First-principles data

compound & symmetry & system & theory & remark & relaxed interlayer spacing (layers 1 and 2 from the top) [Å] & relaxed interlayer spacing (layers 2 and 3 from the top) [Å] & relaxed interlayer spacing (layers 3 and 4 from the top) [Å] \\
\hline
NbAs & I41md & free-standing 1.13 nm thick (112) film, 10 atomic layers, unlike faces with the top one Nb-terminated, with 3.2 H atoms/nm² adsorbed in an ordered layer on the top face & r2SCAN & magnetic here, unlike the bulk, perhaps spuriously & 0.007 & 2.040 & 0.454 \\